Q: What does HLE16 give for KHoS2 (R-3m) (remark: not the ground state)?
A: The maximum spin magnetic moment on a single atom is 3.337 Bohr magnetons.

Q: What does DFT-r2SCAN give for ZnBi2F8 (C2/m)?
A: The calculated min. direct gap is 5.236 eV.